{"formula": "beta-Si₃N₄", "sg": "P6₃/m, hexagonal", "case": "substitutional O impurity at the N site (site 1 of 2), substitution level 1/16", "xc": "SevenNet-0+D3(BJ) (machine-learned potential)", "ΔE_sub [eV]": -1.19}
{"formula": "V₆FeNi", "sg": "Pm3̄, cubic", "case": "substitutional Ga impurity at the Fe site, substitution level 1/4", "xc": "SevenNet-0 (machine-learned potential)", "ΔE_sub [eV]": 0.19}
{"formula": "SnSi₄C₅", "sg": "R3m, rhombohedral", "case": "substitutional N impurity at the C site (site 4 of 5), substitution level 1/15", "xc": "DFT (PBE)", "ΔE_sub [eV]": -0.07}
{"formula": "C15 ZrV₂", "case": "substitutional Ta impurity at the Zr site, substitution level 1/8", "xc": "r2SCAN meta-GGA", "ΔE_sub [eV]": -0.46}
{"formula": "Re₂Al", "sg": "I4/mmm, tetragonal", "case": "substitutional Mn impurity at the Re site, substitution level 1/18", "xc": "DFT-LDA", "remark": "doubtful: it includes the strain energy of another functional's geometry", "ΔE_sub [eV]": 0.21}
{"formula": "layered hexagonal AlN", "sg": "P6₃/mmc, hexagonal", "case": "substitutional O impurity at the N site, substitution level 1/24", "xc": "SCAN", "remark": "doubtful: it includes the strain energy of another functional's geometry", "ΔE_sub [eV]": 0.74}
{"formula": "Nb₂Mo₂SSe₇", "sg": "P3m1, trigonal", "case": "substitutional Te impurity at the Se site (site 5 of 7), substitution level 1/21", "xc": "PBE+D3(BJ)", "ΔE_sub [eV]": 0.59}
{"formula": "In₃GaBr₃", "sg": "Pm3̄m, cubic", "case": "substitutional Al impurity at the Ga site, substitution level 1/4", "xc": "r2SCAN meta-GGA", "ΔE_sub [eV]": 0.34}
{"formula": "HfSnS4", "sg": "P3m1", "case": "Se substituting for S (site 2 of 4), 1 in 16", "xc": "MACE-MPA-0+D3(BJ) (machine-learned potential)", "ΔE_sub [eV]": 0.26}
{"formula": "SnSi₇", "sg": "P4̄3m, cubic", "case": "substitutional P impurity at the Si site (next to 4 Si), substitution level 1/28", "xc": "PET-OMAD-S (machine-learned potential)", "ΔE_sub [eV]": 0.20}
{"formula": "Li2CuVS4", "sg": "P-42m", "case": "Mo substituting for V, 1 in 4", "xc": "DFT (PBE)", "remark": "doubtful: it includes the strain energy of another functional's geometry", "ΔE_sub [eV]": 1.58}
{"formula": "galena (PbS)", "case": "substitutional Se impurity at the S site, substitution level 1/16", "xc": "DFT (PBEsol)", "remark": "doubtful: it includes the strain energy of another functional's geometry", "ΔE_sub [eV]": 0.25}
{"formula": "FeNiB₂", "sg": "Amm2, orthorhombic", "case": "substitutional Cu impurity at the Ni site, substitution level 1/6", "xc": "DFT (PBEsol)", "remark": "doubtful: it includes the strain energy of another functional's geometry", "ΔE_sub [eV]": 1.30}
{"formula": "LiCaP", "sg": "P31m, trigonal", "case": "substitutional Mg impurity at the Li site, substitution level 1/9", "xc": "SevenNet-l3i5 (machine-learned potential)", "ΔE_sub [eV]": 0.22}
{"formula": "TiMo", "sg": "Pm3̄m, cubic", "case": "substitutional Hf impurity at the Ti site, substitution level 1/16", "xc": "TPSS", "remark": "doubtful: it includes the strain energy of another functional's geometry", "ΔE_sub [eV]": 0.25}
{"formula": "Ti4CdAlC2", "sg": "P-6m2", "case": "Fe substituting for Al, 1 in 4", "xc": "DFT (PBEsol)", "remark": "doubtful: it includes the strain energy of another functional's geometry", "ΔE_sub [eV]": 2.13}